DFT results

ZrTi2SeS5 (Cm) was studied in r²SCAN+rVV10, where its volume equals 21.1 Å³ per atom.
WC-type RuB (P = 6 GPa) was studied in rSCAN, where its volume equals 9.9 Å³ per atom.
tetragonal K2TeBrCl5 (I4mm) (uniaxial [100] strain of +1.2%) was studied in PBEsol, where its volume equals 29.1 Å³ per atom.
TaMoB (Cmcm) was studied in PBEsol, where its volume equals 12.6 Å³ per atom.